First-principles data

Sb deposited on Ge(001) / r2SCAN with HSE06 band edges / E<sub>c</sub> − E<sub>F</sub> at the interface 0.421 eV / E<sub>F</sub> − E<sub>v</sub> at the interface 0.232 eV
Tl(10-10)/single-layer WSSe (S side down) / r2SCAN+rVV10 with HSE06 band edges (remark: this method failed a lab check: a barrier's change between two contacts, against spectra) / E<sub>c</sub> − E<sub>F</sub> at the interface 0.236 eV / E<sub>F</sub> − E<sub>v</sub> at the interface 1.69 eV
Pnma BeAl<sub>2</sub>O<sub>4</sub>(101)/P6<sub>3</sub>mc AlN(11-20) stack / r2SCAN+rVV10 / interface separation energy 1.79 J/m^2 / minimum atom–atom distance between film and substrate 1.60 angstrom / interfacial dipole -0.876 eV
P-4m2 AlInAs<sub>2</sub>(100) [zincblende (110)] covered by F-43m GaAs(110) / r2SCAN+rVV10 with HSE06 band edges / valence band lineup (GaAs measured from AlInAs<sub>2</sub>) 0.184 eV / conduction band lineup (GaAs measured from AlInAs<sub>2</sub>) 0.0920 eV
Im-3m W(111) on P63mc ZnS(0001)A [4H polytype] / r2SCAN+rVV10 with HSE06 band edges (remark: this method failed a lab check: a barrier's change between two metals on one substrate) / E<sub>c</sub> − E<sub>F</sub> at the interface 1.38 eV / E<sub>F</sub> − E<sub>v</sub> at the interface 2.06 eV
I4<sub>1</sub>/amd YVO<sub>4</sub>(100)/Fm-3m PbS(111) stack / r2SCAN+rVV10 / interface separation energy 0.249 J/m^2 / minimum atom–atom distance between film and substrate 2.80 angstrom / interfacial dipole 0.408 eV
Al<sub>3</sub>Ni<sub>2</sub>CoY<sub>3</sub>(21-30) surface in P-62m, hexagonal, spin-restricted / r2SCAN / γ<sub>surf</sub> 1.56 J/m^2
Gd deposited on CdZnTe<sub>2</sub>(110) / r2SCAN / interfacial energy -2.25 J/m^2
Fm-3m CaSe(100) on Pm-3m BaZrO3(100) / r2SCAN+rVV10 / interface separation energy 1.35 J/m^2 / minimum atom–atom distance between film and substrate 2.71 angstrom / interfacial dipole 0.866 eV
Pa<sub>2</sub>YC<sub>3</sub> in I4<sub>1</sub>/amd, tetragonal / r2SCAN / formation energy per atom -0.56 eV atom⁻¹
Fd-3m LaNi<sub>2</sub>(100) contact to P6<sub>3</sub>mc AlN(11-20) / r2SCAN+rVV10 with HSE06 band edges (remark: this method failed a lab check: a barrier's change between two metals on one substrate) / E<sub>c</sub> − E<sub>F</sub> at the interface 2.57 eV / E<sub>F</sub> − E<sub>v</sub> at the interface 3.08 eV
P42/nmc HfO2(100) on Pmc21 AlGaN2(100) [wurtzite (11-20)] / r2SCAN+rVV10 with HSE06 band edges / valence band lineup (HfO<sub>2</sub> measured from AlGaN<sub>2</sub>) -1.89 eV / conduction band lineup (HfO<sub>2</sub> measured from AlGaN<sub>2</sub>) 0.0250 eV
InAsSb (Sb fraction 0.125)/In<sub>0.1875</sub>Al<sub>0.8125</sub>As<sub>0.5</sub>Sb<sub>0.5</sub> heterojunction (substrate: In<sub>0.75</sub>Al<sub>0.25</sub>As(001)) / HSE06 + spin-orbit coupling / conduction band lineup (In<sub>0.1875</sub>Al<sub>0.8125</sub>As<sub>0.5</sub>Sb<sub>0.5</sub> measured from InAs<sub>0.875</sub>Sb<sub>0.125</sub>) 1.18 eV / valence band lineup (InAs<sub>0.875</sub>Sb<sub>0.125</sub> measured from In<sub>0.1875</sub>Al<sub>0.8125</sub>As<sub>0.5</sub>Sb<sub>0.5</sub>) 0.237 eV / theoretical energy gap of InAs<sub>0.875</sub>Sb<sub>0.125</sub> 0.139 eV / theoretical energy gap of In<sub>0.1875</sub>Al<sub>0.8125</sub>As<sub>0.5</sub>Sb<sub>0.5</sub> 1.55 eV
F-43m AlSb(111)B/P6<sub>3</sub>mc MgTe(10-10) stack / r2SCAN+rVV10 / interface separation energy 0.757 J/m^2 / minimum atom–atom distance between film and substrate 2.68 angstrom / interfacial dipole 0.0663 eV
R-3m CaCN2(01-12) on Fd-3m Si(100) / r2SCAN+rVV10 / interface separation energy 0.825 J/m^2 / minimum atom–atom distance between film and substrate 1.94 angstrom / interfacial dipole -2.42 eV
Fm-3m KBr(110) on Pmn21 Ag3PS4(100), fit 3 / r2SCAN+rVV10 / interface separation energy 0.401 J/m^2 / minimum atom–atom distance between film and substrate 2.64 angstrom / interfacial dipole -1.44 eV
I4<sub>1</sub>/amd TiO<sub>2</sub>(101)/Fm-3m Na<sub>2</sub>Te(110) stack / r2SCAN+rVV10 / interface separation energy 0.677 J/m^2 / minimum atom–atom distance between film and substrate 2.23 angstrom / interfacial dipole 0.556 eV
Pm-3m HoRh(100) contact to F-43m AlSb(100), fit 2 / r2SCAN+rVV10 with HSE06 band edges (remark: this method failed a lab check: a barrier's change between two metals on one substrate; 4f levels left out) / E<sub>c</sub> − E<sub>F</sub> at the interface 0.998 eV / E<sub>F</sub> − E<sub>v</sub> at the interface 0.557 eV
Pm-3m FeCo(110)/Fm-3m NaBr(100) stack / r2SCAN+rVV10 / minimum atom–atom distance between film and substrate 2.84 angstrom / interfacial dipole 1.58 eV
P63/mmc Ti(0001) on F-43m BeS(110) / r2SCAN+rVV10 (remark: this method failed a lab check: work of separation) / interface separation energy 2.06 J/m^2
Fm-3m NaBr(100) on Amm2 BaTiO3(100), fit 3 / r2SCAN+rVV10 with HSE06 band edges / valence band lineup (NaBr measured from BaTiO<sub>3</sub>) 0.702 eV / conduction band lineup (NaBr measured from BaTiO<sub>3</sub>) 2.52 eV
R3m MoS<sub>2</sub>(0001) covered by P-3m1 Ge<sub>2</sub>As<sub>2</sub>Te<sub>5</sub>(0001) / r2SCAN+rVV10 with HSE06 band edges / valence band lineup (Ge<sub>2</sub>As<sub>2</sub>Te<sub>5</sub> measured from MoS<sub>2</sub>) 0.720 eV / conduction band lineup (Ge<sub>2</sub>As<sub>2</sub>Te<sub>5</sub> measured from MoS<sub>2</sub>) -0.239 eV
I-42m Ag<sub>2</sub>BaGeS<sub>4</sub>(100) covered by R-3m CdCl<sub>2</sub>(0001) / r2SCAN+rVV10 with HSE06 band edges / valence band lineup (CdCl<sub>2</sub> measured from Ag<sub>2</sub>BaGeS<sub>4</sub>) -3.54 eV / conduction band lineup (CdCl<sub>2</sub> measured from Ag<sub>2</sub>BaGeS<sub>4</sub>) -0.310 eV
R-3m PdCoO<sub>2</sub>(01-15)/Fm-3m NaCl(100) stack / r2SCAN+rVV10 (remark: this method failed a lab check: work of separation) / interface separation energy 0.550 J/m^2